Simulation summary

rhombohedral ordered Ge0.1Sn0.9 (R3m) | MACE-MPA-0 (machine-learned potential) | softest optical mode frequency at q = 0 (negative if unstable): 19.78 cm-1
rhombohedral In2Al3N2As3 (R3m) | MACE-MPA-0 (machine-learned potential) | softest optical mode frequency at q = 0 (negative if unstable): 32.84 cm-1
tetragonal ordered GeS0.5Se0.5 (P4/mmm) | PET-OMAD-S (machine-learned potential) | softest optical mode frequency at q = 0 (negative if unstable): -117.5 cm-1
hexagonal NaSrP (P-62m), -0.5% biaxial strain in the (0001) plane | PET-MAD-S 1.6 (machine-learned potential) | softest optical mode frequency at q = 0 (negative if unstable): 90.53 cm-1
Z phase (NbCrN), -1% biaxial strain in the (001) plane | r2SCAN | softest optical mode frequency at q = 0 (negative if unstable): 144.3 cm-1
α-InI3O9 | PBEsol | softest optical mode frequency at q = 0 (negative if unstable): 53.75 cm-1 | average electronic part of the relative permittivity: 4.238 | orientationally averaged refractive index in the long-wavelength limit: 2.059 | birefringence n_∥ − n_⊥ relative to the optic axis: -0.125
rhombohedral cadmium(II) chloride (CdCl2) (R-3m) | PET-OMat-S+D3(BJ) (machine-learned potential) | softest optical mode frequency at q = 0 (negative if unstable): 124.4 cm-1
orthorhombic SiPI (Ima2) | PET-MAD-S 1.6+D3(BJ) (machine-learned potential) (remark: doubtful: it relaxed to a cell whose proportions differ from the given one's by over 8%) | softest optical mode frequency at q = 0 (negative if unstable): 57.00 cm-1